Calculations on orthorhombic Sc4Zr9Zn11 [No. 65] with DFT-r2SCAN yield a nearest neighbours (Zr–Zn) of 2.85 Å, a nearest neighbours (Sc–Zn) of 2.89 Å and a nearest neighbours (Sc–Zr) of 2.92 Å.